F6GaIn (R-3, #148)
functional: HSE06
calculated band gap: 6.98 eV

stibnite S3Sb2
functional: GW (G₀W₀@r2SCAN)
calculated band gap: 1.92 eV
experiment: band gap = 1.72 eV (orthorhombic, 298 K, direct)

Ge5Mg9 (R-3, #148)
functional: HSE06
calculated band gap: 0.36 eV

AuFe2Pd8 (C2/m, #12)
functional: r2SCAN
calculated band gap: 0.00 eV